Within DD-RSH-CAM, Au on In's site in zinc-blende InP [F-43m] (remark: a further charge may be stable) is found to have a maximum stable charge state of 0.00 e and a lowest stable defect charge state of -2 e.
Within r2SCAN with HSE06 band edges, hydrogen incorporated on the oxygen sublattice (H_O) in tungstia [P2_1/c, #14] (occupying 4e with 2 W neighbours at an average 1.91 Å) (remark: a lower state may be missing; a further charge may be stable; this method missed its lab check) is found to have a maximum stable charge state of 1 e and a lowest stable defect charge state of 0.00 e.